{"formula": "As1 Ba1 Mg1 P1 Sr1", "sg": "Cmc2_1, orthorhombic", "xc": "AK13", "conduction-band effective mass [m₀]": 0.59}
{"formula": "BaMgTe2", "sg": "Pnma", "xc": "r²SCAN", "conduction-band effective mass [m₀]": 0.49}
{"formula": "Ge1 Pb3 S4", "sg": "R-3m, rhombohedral", "xc": "r²SCAN", "remark": "doubtful", "conduction-band effective mass [m₀]": 0.15}
{"formula": "ZnHfO3", "sg": "R-3", "xc": "LDA (VWN)", "conduction-band effective mass [m₀]": 0.40}
{"formula": "Be1 Na1 P1", "sg": "P-6m2, hexagonal", "xc": "r²SCAN", "conduction-band effective mass [m₀]": 0.40}
{"formula": "CaSe3", "sg": "Pc", "xc": "MS-PBEl", "conduction-band effective mass [m₀]": 0.25}
{"formula": "C4 Cu1 Ga1 N1 P3", "sg": "R3m, rhombohedral", "xc": "r2SCAN+D3(BJ)-ATM", "remark": "doubtful", "conduction-band effective mass [m₀]": 1.20}
{"formula": "Mg2ZnCdTe4", "sg": "Pm", "xc": "DFT-LDA", "conduction-band effective mass [m₀]": 0.12}
{"formula": "CsLuRuH6", "sg": "F-43m", "xc": "DFT-LDA", "conduction-band effective mass [m₀]": 1.30}
{"formula": "Rb1 Rh1 Te2", "sg": "R3m, rhombohedral", "xc": "rev-vdW-DF2", "conduction-band effective mass [m₀]": 0.22}
{"formula": "Hf1 Pt1 S3 Se1", "sg": "Cm, monoclinic", "xc": "r²SCAN", "conduction-band effective mass [m₀]": 0.46}
{"formula": "Mg4 O8 Sn1 Zr1", "sg": "P2/m, monoclinic", "xc": "r²SCAN", "conduction-band effective mass [m₀]": 0.47}
{"formula": "In3Al4Sb7", "sg": "R3m", "xc": "r²SCAN", "conduction-band effective mass [m₀]": 0.07}
{"formula": "As1 Ca3 Na3 Sb2", "sg": "P-62m, hexagonal", "xc": "r2SCAN+D4+SOC", "remark": "doubtful", "conduction-band effective mass [m₀]": 0.30}
{"formula": "Ge1 Hf1 O8 Si2", "sg": "Immm, orthorhombic", "xc": "DFT-LDA", "conduction-band effective mass [m₀]": 0.37}
{"formula": "Ca2Zr2PbGeO10", "sg": "P1", "xc": "EV93", "conduction-band effective mass [m₀]": 0.99}